Simulation summary

| Compound | Space group | System | Functional | Remark | Result |
|---|---|---|---|---|---|
| Nb5Ru3 | P4/mmm, No. 123 | neutral vacancy on the Ru sublattice (site 2 of 2), calculated in a cell of 32 atoms | r2SCAN | - | density of states within about 0.4 eV of the Fermi level 0.950 states/eV per atom |
| Pd3Te2 | Cmcm, No. 63 | Pd-site Pt (9-fold site), 16.7% Pt doping | HSE06 | - | density of states within about 0.4 eV of the Fermi level 0.385 states/eV per atom |
| ScCoIn5 | P4/mmm | neutral Sc-on-Co antisite, 28-atom cell | PBEsol | - | density of states within about 0.4 eV of the Fermi level 0.527 states/eV per atom |
| V5S4 | I4/m, No. 87 | vanadium-site Sn (7-fold site), 1 out of 15 | SOGGA | - | density of states within about 0.4 eV of the Fermi level 0.676 states/eV per atom |
| Ba8Bi5Se | I-4 | neutral He interstitial, 28-atom cell | HSE06 | - | density of states within about 0.4 eV of the Fermi level 0.558 states/eV per atom |
| LaNb2Al4 | I4/mmm, No. 139 | neutral La antisite on the Nb site, calculated in a cell of 28 atoms | TM | - | density of states within about 0.4 eV of the Fermi level 0.631 states/eV per atom |
| La3P2 | R-3m, No. 166 | neutral vacancy on the La sublattice (3-fold site), calculated in a cell of 35 atoms | HSE06 | - | density of states within about 0.4 eV of the Fermi level 0.658 states/eV per atom |
| Ba2Ga3Si | P-6m2 | - | r2SCAN | - | density of states within about 0.4 eV of the Fermi level 0.508 states/eV per atom |
| Mg2Au4AgZn | P4/mmm | neutral Au-on-Ag antisite, 32-atom cell | r2SCAN | - | density of states within about 0.4 eV of the Fermi level 0.262 states/eV per atom |
| SrRhPF | P4/nmm, No. 129 | Rh-site Ga, 1 out of 8 | HSE03 | - | density of states within about 0.4 eV of the Fermi level 0.276 states/eV per atom |
| body-centered cubic V | - | - | LDA | - | density of states within about 0.4 eV of the Fermi level 1.586 states/eV per atom |
| TiTa2VC3 | R3m, No. 160 | - | PBEsol | doubtful: the average over energy may be far from the value at the Fermi level itself, and can even change the other way | density of states within about 0.4 eV of the Fermi level 0.542 states/eV per atom |
| Ca2Pt3Zn | R-3m, No. 166 | neutral vacancy on the Ca sublattice, calculated in a cell of 24 atoms | HSE06 | - | density of states within about 0.4 eV of the Fermi level 0.323 states/eV per atom |
| LaCo2 | Fd-3m | Al substituting for Co, 1 in 16 | PBEsol | doubtful | density of states within about 0.4 eV of the Fermi level 1.293 states/eV per atom; spin polarisation near the Fermi level -19.08 %; net spin moment of the cell 2.956 μB |
| UAu2Al2 | Cmme, No. 67 | - | MS1 | not the ground state | density of states within about 0.4 eV of the Fermi level 0.959 states/eV per atom; spin polarisation near the Fermi level 47.66 %; largest spin moment on one atom 2.442 μB |
| Ta2WMoN4 | P3m1 | - | PBEsol | - | density of states within about 0.4 eV of the Fermi level 0.302 states/eV per atom |
| Mg3Y3Pt2Cu | P31m, No. 157 | neutral Mg antisite on the Y site, calculated in a cell of 27 atoms | PBEsol | - | density of states within about 0.4 eV of the Fermi level 0.676 states/eV per atom |
| ScRhNiZn | F-43m, No. 216 | - | optPBE-vdW | - | density of states within about 0.4 eV of the Fermi level 0.499 states/eV per atom |
| cubic perovskite BaNbO3 | Pm-3m | La substituting for Nb, 1 in 7 | HSE06 | - | density of states within about 0.4 eV of the Fermi level 0.170 states/eV per atom |
| NbV2 | P63/mmc, No. 194 | vanadium-site Mo (6-fold site), 4.17% Mo doping | MVS | - | density of states within about 0.4 eV of the Fermi level 0.909 states/eV per atom |
| Pd4Ag | C2/m, No. 12 | Pd-site Li (next to 4 Ag and 8 Pd), 1 out of 28 | r2SCAN+D3(BJ) | - | density of states within about 0.4 eV of the Fermi level 1.271 states/eV per atom |
| Ni3CuO | Pm-3m | neutral Ni-on-Cu antisite, 40-atom cell | PBEsol | - | density of states within about 0.4 eV of the Fermi level 1.186 states/eV per atom; spin polarisation near the Fermi level -13.52 %; largest spin moment on one atom 0.640 μB |
| TiMo3N4 | P63/mmc, No. 194 | N-site C (next to 6 Mo), 12.5% C doping | r2SCAN+D3(BJ) | - | density of states within about 0.4 eV of the Fermi level 0.406 states/eV per atom |
| CaLaPt2Ni6B2 | P6/mmm, No. 191 | neutral Ca antisite on the Pt site, calculated in a cell of 36 atoms | r2SCAN | doubtful: the average over energy may be far from the value at the Fermi level itself, and can even change the other way | density of states within about 0.4 eV of the Fermi level 0.377 states/eV per atom |